DFT-HSE06 predicts that the Ti$_\text{Ga}$ defect in gallium(III) nitride (charge 0, spin 1/2, about Cs symmetry, nucleus: Ga with 4 N at 1.94 to 1.96 Å, 3.23 Å from the atom with the most spin, mean of 2 alike) (remark: the isotropic part lacks core polarization) has a principal value of A(⁶⁹Ga) closest to zero of 41.0 MHz, an intermediate-magnitude principal value of the ⁶⁹Ga hyperfine tensor of 41.9 MHz and a principal value of A(⁶⁹Ga) with the greatest magnitude of 47.8 MHz.